Crystal	Symmetry	Case	Method	Remark	Result
Tl3H2Br	Immm	at 1.5 GPa	LDA	-	density of states within about 0.2 eV of the Fermi energy 0.217 states/eV per atom
Mg₂LuAg	F4̄3m	on the lattice of Mg2LaAg	MS0	-	density of states within about 0.2 eV of the Fermi energy 0.681 states/eV per atom; average band velocity magnitude at E_F 5.546 10⁵ m/s
In₂At₃	I4₁/amd	-	vdW-DF-cx	doubtful: the k-mesh, or the interpolation on it, may be too coarse	density of states within about 0.2 eV of the Fermi energy 0.174 states/eV per atom
VWP₂	P3̄m1	-	HSEsol	-	density of states within about 0.2 eV of the Fermi energy 0.338 states/eV per atom; average band velocity magnitude at E_F 5.309 10⁵ m/s
Ti₈CN	Fm3̄m	-	r2SCAN	-	density of states within about 0.2 eV of the Fermi energy 1.223 states/eV per atom
TaSi₃C₄	R3m	-	rev-vdW-DF2	-	density of states within about 0.2 eV of the Fermi energy 0.335 states/eV per atom
MnFe₂In	Fm3̄m	-	HSE06	not the ground state	density of states within about 0.2 eV of the Fermi energy 0.616 states/eV per atom; spin polarization near the Fermi level -67.46 %; largest single-site spin moment (m_max) 4.208 μB
1T-HfTe2	P-3m1	-	rMS-RPBEl	-	density of states within about 0.2 eV of the Fermi energy 0.245 states/eV per atom; average band velocity magnitude at E_F 4.153 10⁵ m/s
Zr4InN2S	P-6m2	on the lattice of Zr4InC2S	LDA	-	density of states within about 0.2 eV of the Fermi energy 0.402 states/eV per atom
B1 indium(III) nitride	-	-1.5% uniaxial strain along [110]	optB88-vdW	-	density of states within about 0.2 eV of the Fermi energy 0.119 states/eV per atom; E_strained − E_unstrained 2.527 meV atom⁻¹; applied uniaxial stress (σ > 0 for tension) -3.919 GPa
FeGa₂Si	P6₃/mmc	-3.6% biaxial strain in the (0001) plane	r2SCAN+rVV10+SOC	-	density of states within about 0.2 eV of the Fermi energy 0.384 states/eV per atom; E_strained − E_unstrained 47.49 meV atom⁻¹; average in-plane normal stress (+ tensile, − compressive) -17.03 GPa
ZrPdNiAl	F-43m	-	r2SCAN	-	density of states within about 0.2 eV of the Fermi energy 0.709 states/eV per atom; average band velocity magnitude at E_F 3.828 10⁵ m/s
RhCu₅	Cmmm	+1.8% shear strain between [100] and [001]	HSE12s	-	density of states within about 0.2 eV of the Fermi energy 0.257 states/eV per atom; E_strained − E_unstrained 0.743 meV atom⁻¹; τ 1.081 GPa
CoPdAgIn	Pmmm	+1.5% shear strain between [001] and [010]	vdW-DF-C09	doubtful: it relaxed to a cell whose proportions differ from the given one's by over 8%	density of states within about 0.2 eV of the Fermi energy 0.936 states/eV per atom; average band velocity magnitude at E_F 2.007 10⁵ m/s; spin polarization near the Fermi level -72.61 %; largest single-site spin moment (m_max) 1.132 μB; E_strained − E_unstrained 0.625 meV atom⁻¹; τ 0.775 GPa
WNi4	I4/m	-1% uniaxial strain along [100]	PBEsol	-	density of states within about 0.2 eV of the Fermi energy 0.934 states/eV per atom; E_strained − E_unstrained 0.728 meV atom⁻¹; applied uniaxial stress (σ > 0 for tension) -1.967 GPa
B1 beryllium telluride	-	-	PBEsol	-	density of states within about 0.2 eV of the Fermi energy 0.317 states/eV per atom; average band velocity magnitude at E_F 7.041 10⁵ m/s; ΔE relative to the ZB phase 446.8 meV atom⁻¹